Calculated properties

Q: What does r2SCAN+rVV10 give for Rb2Te3 (Pnma)?
A: The number of electrons in occupied 4p states per Rb atom is 6.0, the occupied Rb 4p band centre relative to the VBM is -11.26 eV, the number of electrons in occupied 5s states per Te atom is 1.9, the occupied Te 5s band centre relative to the VBM is -10.55 eV, the number of electrons in occupied 5p states per Te atom is 4.5 and the occupied Te 5p band centre relative to the VBM is -2.01 eV.

Task: estimate the DFT (r2SCAN) result for Ti6Nb3Zn (P21/m).
Answer: number of electrons in occupied 3d states per Ti atom 2.9, centre of gravity of the occupied Ti 3d states with respect to the Fermi energy -1.22 eV, number of electrons in occupied 4d states per Nb atom 4.5, centre of gravity of the occupied Nb 4d states with respect to the Fermi energy -1.54 eV, number of electrons in occupied 3d states per Zn atom 9.9 and centre of gravity of the occupied Zn 3d states with respect to the Fermi energy -7.09 eV

Q: What does DFT (r2SCAN) give for MnRu4Ga3 (I4/mmm)?
A: The number of electrons in occupied 3d states per Mn atom is 5.5, the centre of gravity of the occupied Mn 3d states with respect to the Fermi energy is -2.71 eV, the number of electrons in occupied 4d states per Ru atom is 7.4, the centre of gravity of the occupied Ru 4d states with respect to the Fermi energy is -2.27 eV, the number of electrons in occupied 4s states per Ga atom is 1.0 and the centre of gravity of the occupied Ga 4s states with respect to the Fermi energy is -7.42 eV.

Task: estimate the DFT (r2SCAN) result for Ba8PdAgAu2 (P2/m).
Answer: number of electrons in occupied 5p states per Ba atom 6.0, centre of gravity of the occupied Ba 5p states with respect to the Fermi energy -14.63 eV, number of electrons in occupied 4d states per Pd atom 9.7, centre of gravity of the occupied Pd 4d states with respect to the Fermi energy -2.98 eV, number of electrons in occupied 4d states per Ag atom 9.9 and centre of gravity of the occupied Ag 4d states with respect to the Fermi energy -5.23 eV

Task: estimate the DFT (r2SCAN) result for Y2Ir3PtAl4 (P-4m2).
Answer: number of electrons in occupied 3p states per Al atom 2.1 and centre of gravity of the occupied Al 3p states with respect to the Fermi energy -3.69 eV

Q: What does r2SCAN+rVV10 give for Cs3CaCe2S6 (C2/m)?
A: The number of electrons in occupied 5p states per Cs atom is 6.0, the centre of gravity of the occupied Cs 5p states with respect to the Fermi energy is -8.98 eV, the number of electrons in occupied 5d states per Ce atom is 2.0, the number of electrons in occupied 4f states per Ce atom is 1.1, the centre of gravity of the occupied Ce 4f states with respect to the Fermi energy is -0.89 eV and the number of electrons in occupied 3p states per S atom is 4.9.

Task: estimate the DFT (r2SCAN) result for LaNiRu (Imma).
Answer: number of electrons in occupied 5d states per La atom 2.4, centre of gravity of the occupied La 5d states with respect to the Fermi energy -2.58 eV, number of electrons in occupied 4f states per La atom 0.3, centre of gravity of the occupied La 4f states with respect to the Fermi energy -1.69 eV, number of electrons in occupied 3d states per Ni atom 8.8 and centre of gravity of the occupied Ni 3d states with respect to the Fermi energy -1.73 eV

Task: estimate the DFT (r2SCAN) result for LaMgRhIn3 (Pmma).
Answer: number of electrons in occupied 5s states per In atom 1.1, centre of gravity of the occupied In 5s states with respect to the Fermi energy -5.68 eV, number of electrons in occupied 5p states per In atom 2.3 and centre of gravity of the occupied In 5p states with respect to the Fermi energy -2.54 eV